binary-encounter-Bethe (BEB) theory on G0W0 levels//ωB97X-D3(BJ) predicts that gaseous TeEt2 (name: diethyltellurium) (remark: not checked against measurements) has a position of the maximum in the electron ionisation cross-section of 63 eV.
hybrid DFT (HSE06) predicts that a regular As–As bond with a single additional F atom, near the Al2O3/As-terminated GaAs(001) interface (1.0 Å deep in GaAs, interface 1, top As-terminated GaAs(001)/Al2O3 interface) (remark: one site in one model) has a total spin moment in charge state +1 of 0.00 μ_B, a shortest bond distance from the F atom, to a neighbouring Al, charge state +1 of 1.875 Å and an IAO-based partial atomic charge on F at total charge +1 of -0.47 e.
rev-vdW-DF2 predicts that the band of the Si-O stretch of OH bonded to Si (2 modes per cell) at the reacting site before the step Hf-O-H* + InMe3 → Hf-O-InMe2* + CH4 (earlier: HfCl4 binds at O-H and loses Cl as HCl, then H2O replaces the grafted group's Cl with OH, releasing HCl (three times)) on α-cristobalite SiO2(101) with a single-silanol density of 4.9 nm⁻² (1.6 nm² surface cell) has an average length of the stretching bonds of 1.629 Å.
LAK on r²SCAN geometries gives an O atom (bonded to 2 In and 1 Ga; 2.89 Å from the defect) at interstitial H (charge -1; as H on metal; nearest metals Ga at 1.7 Å, Ga at 2.0 Å, In at 3.1 Å, In at 3.1 Å and In at 3.3 Å) in In-Ga-O in the amorphous phase (In:Ga at. ratio 1:1) (remark: such values missed their lab check; a learned potential made the glass; usually not the lowest form at this charge) an electric quadrupole coupling constant C_Q of the O-17 nucleus of 4.48 MHz.